1. Ca3La3Al2GaSi3 (C2, No. 5): HSE near-Fermi-level density of states (DOS, window half-width ≈ 0.4 eV) 0.399 states/eV per atom, enthalpy of mixing ΔH_mix from the Amm2 end members CaLaGaSi and CaLaAlSi 0.725 meV atom⁻¹
2. TaIrPtZn (I-4m2, No. 119): r²SCAN+rVV10 near-Fermi-level density of states (DOS, window half-width ≈ 0.4 eV) 0.290 states/eV per atom